Computed values

r²SCAN+rVV10 gives a bilayer of PtSSe (Se-Pt-S from the bottom) on GaS with its upper layer shifted 5/6 of the cell's long diagonal from AbbA AcB stacking (sites lettered from the bottom, anions in capitals, strained to a common lattice, AbbA BaC is at 1/3) (remark: not checked against measurements) an E_rel (reference stacking: AbbA BaC) of 43.57 meV per unit cell, an interlayer separation measured between the facing planes of atoms of 3.586 angstrom and an electrostatic potential jump from the vacuum below to the vacuum above of -802.4 mV.